According to evGW@r2SCAN, C4H8N2O2Se (P-1) has a calculated E_g of 5.77 eV.
At the PBEsol level, TaCo3 (I4/mmm) shows a formation energy from the elements of -0.18 eV per atom.
At the HSE06+D3 level, BrH3Pb (Cmc21) shows a calculated smallest valence-to-conduction band gap at the same k-point of 4.423 eV and a reciprocal of the direction-averaged inverse hole effective mass of 1.250 m_e.
According to LDA, MnTiV2 (Fm-3m) (on the lattice of TiV2Mo) has a magnetic moment per atom of 0.00 μ_B/atom.
At the r2SCAN level, H5RhSr2 (I4mm) shows an incompressibility of 45 GPa.
According to r2SCAN, Al3As2GaNP (Cm) has a calculated E_g of 0.99 eV.
According to rev-vdW-DF2, GeLaZn (P63/mmc) has a calculated E_g of 0.00 eV.
At the HSE06 level, Hg3Mg3Se4Te2 (P3m1) shows a calculated smallest valence-to-conduction band gap at the same k-point of 0.371 eV.
At the r2SCAN+rVV10 level, Ag2PSbSr2 (P-6m2) shows a DOS within ~0.2 eV of E_F of 0.015 states/eV per atom.
According to HSE06+D3, C16H12Se2 (P21) has an average distance from the Se site to its 2 nearest neighbors of 1.876 Å.
At the HSEsol level, Ag2CoS4Sn (I-4) (-0.5% biaxial strain in the (001) plane) shows a magnetic moment per atom of 0.00 μ_B/atom.
According to r2SCAN+D4, Rb3Na3Cd6AsP5 (P31m) (remark: doubtful: it includes the strain energy of another functional's geometry) has a formation energy from the elements of -0.41 eV per atom.
According to PBEsol, PdPt5 (C2/m) has a DOS within ~0.2 eV of E_F of 1.788 states/eV per atom.
According to PET-OMat-S (machine-learned potential), AgPt7 (Fm-3m) has an arithmetic mean of the Voigt and Reuss shear moduli of 55.54 GPa, a Hill-averaged Young's modulus of 153.9 GPa, an elastic constant C11 of 268.6 GPa, an elastic constant C12 of 201.5 GPa, an elastic constant C44 of 77.79 GPa and an isotropic Poisson ratio (VRH) of 0.385.
At the revPBE0 level, Al2S5SeZn3 (R3) (+2% biaxial strain in the (0001) plane) shows a calculated E_g of 3.98 eV.
At the HSE06 level, S3Sc2 (Fddd) (-1.6% uniaxial strain along [001]) (remark: doubtful) shows an electron effective mass of 0.45 m_e.